Computed values

compound; symmetry; case; theory; remark; result
AlN; F-43m; Si on Al's site at the intrinsic stacking fault on (111), charge +1; PBEsol on rescaled r²SCAN geometries (VASP); "not checked against measurements; uncertain by about 0.02 eV from the potential step across the fault"; "segregation energy (on the site nearest the fault plane, negative if bound, from the side of the polar fault on which the guest's energy is lower) 0.261 eV; segregation energy (on the lowest site near the fault, negative if bound, from the side of the polar fault on which the guest's energy is lower) 0.061 eV"
GaSb; F-43m; substitutional Fe on the Ga sublattice at an anti-phase boundary on (110), charge state 0; PBEsol on r²SCAN geometries; not checked against measurements; "segregation energy (on the site nearest the fault plane, negative if bound) 0.125 eV; segregation energy (on the lowest site near the fault, negative if bound) -0.049 eV"
SiC; P6_3mc; Al substituting for C at the (0001) triple Shockley-type stacking fault, (5,3) in Zhdanov notation,, 4H polytype, Zhdanov symbol read towards the Si-terminated face, charge state q = -1; HSE06 on r²SCAN geometries (VASP); "not checked against measurements; uncertain by about 0.01 eV from the potential step across the fault"; segregation energy (on the site nearest the fault plane, negative if bound, from the bulk's cubic site, from the side of the polar fault on which the guest's energy is lower) 0.006 eV
Mo; Im-3m; Sc on Mo's site at the top of the slip by 1/2[1-11] on (110); r2SCAN; not checked against measurements; "segregation energy (on the site nearest the fault plane, negative if bound) -0.255 eV; change in the fault energy per 1% of sites (estimated for a dilute random solution) -4.9 mJ/m²"
Al; Fm-3m; fluorine interstitial at a coherent twin boundary (CTB) lying on (111); r²SCAN (VASP); not checked against measurements; segregation energy (on the lowest site in the fault, negative if bound) -0.024 eV
substitutional Co atom in the top layer of Ru(0001); -; -; rev-vdW-DF2; "this method missed its lab check on pure metals; reference state: a lower magnetic state may have been missed"; segregation energy (from the like site 4.2 Å deep, negative if this site is favored) -0.20 eV
Cu; Fm-3m; Se on Cu's site at the top of the slip by 1/2[1-10] on (110); PBEsol on r²SCAN geometries; not checked against measurements; segregation energy (on the site nearest the fault plane, negative if bound) -0.518 eV
single Ta-for-Co substitution 3.0 Å under the mixed Co–Si termination of CoSi(100); -; -; RPBE on rescaled rev-vdW-DF2 geometries; the same calculation in rev-vdW-DF2 missed its lab check on pure metals; segregation energy (from the like site 4.3 Å deep, negative if this site is favored) -0.50 eV
Au; Fm-3m; Au-site Hf at the (111) ISF; PBEsol on rescaled r²SCAN geometries (VASP); not checked against measurements; "segregation energy (on the site nearest the fault plane, negative if bound) 0.022 eV; segregation energy (on the lowest site near the fault, negative if bound) -0.004 eV"
InAs; F-43m; In-site Zn at the (111) ISF, charge state -1; HSE06 on r²SCAN geometries (VASP); "not checked against measurements; uncertain by about 0.005 eV from the potential step across the fault"; "segregation energy (on the site nearest the fault plane, negative if bound, from the side of the polar fault on which the guest's energy is lower) 0.038 eV; segregation energy (on the lowest site near the fault, negative if bound, from the side of the polar fault on which the guest's energy is lower) 0.017 eV"
RuAl; Pm-3m; substitutional Mg on the Ru sublattice at an anti-phase boundary on (110), R = 1/2[1-11], after in-plane sliding away from the ideal structure; PBEsol on r²SCAN geometries; not checked against measurements; "segregation energy (on the site nearest the fault plane, negative if bound) 0.176 eV; segregation energy (on the lowest site near the fault, negative if bound) -0.009 eV"
Si; P6_3/mmc; In-on-Si substitutional defect at the (0001)-plane I3 (T2) SF, charge state -1; HSE06 on r²SCAN geometries (VASP); not checked against measurements; segregation energy (on the site nearest the fault plane, negative if bound) 0.025 eV
Al-terminated NiAl(100) slab with one Si atom substituted for Al in its uppermost atomic plane; -; -; BEEF-vdW on rescaled rev-vdW-DF2 geometries; the same calculation in rev-vdW-DF2 missed its lab check on pure metals; segregation energy (from the like site 5.7 Å deep, negative if this site is favored) -0.10 eV
InN; P6_3mc; Sb substituting for N at the I1 intrinsic stacking fault on (0001), charge state 0; PBEsol on r²SCAN geometries; not checked against measurements; segregation energy (on the site nearest the fault plane, negative if bound) -0.095 eV
GaN; P63mc; Zn on Ga's site at the I1 stacking fault on (0001), charge -1; HSE06 on r²SCAN geometries; not checked against measurements; "segregation energy (on the site nearest the fault plane, negative if bound, from the side of the polar fault on which the guest's energy is lower) 0.075 eV; segregation energy (on the lowest site near the fault, negative if bound, from the side of the polar fault on which the guest's energy is lower) -0.004 eV"
Pt; Fm-3m; Ag substituting for Pt at the unstable stacking fault for 1/6[11-2] slip on (111); RPBE on r²SCAN geometries; not checked against measurements; segregation energy (on the site nearest the fault plane, negative if bound) -0.066 eV
GaAs; F-43m; substitutional C on the Ga site at the (111) extrinsic stacking fault, charge state +1; PBEsol on rescaled r²SCAN geometries (VASP); "not checked against measurements; uncertain by about 0.005 eV from the potential step across the fault"; "segregation energy (on the site nearest the fault plane, negative if bound, from the side of the polar fault on which the guest's energy is lower) -0.016 eV; segregation energy (on the lowest site near the fault, negative if bound, from the side of the polar fault on which the guest's energy is lower) -0.034 eV"
Ir; Fm-3m; B in an interstitial site at the intrinsic (111) stacking fault; PBEsol on r²SCAN geometries; not checked against measurements; "segregation energy (on the lowest site in the fault, negative if bound) 0.260 eV; segregation energy (on the lowest site near the fault, negative if bound) 0.022 eV"
ZnO; P6_3mc; N substituting for O at the I1 intrinsic stacking fault on (0001), charge state -1; r2SCAN; not checked against measurements; segregation energy (on the site nearest the fault plane, negative if bound, from the side of the polar fault on which the guest's energy is lower) -0.013 eV
Rh; Fm-3m; Rh-site Sc at the (111) ISF; r2SCAN; not checked against measurements; segregation energy (on the site nearest the fault plane, negative if bound) -0.219 eV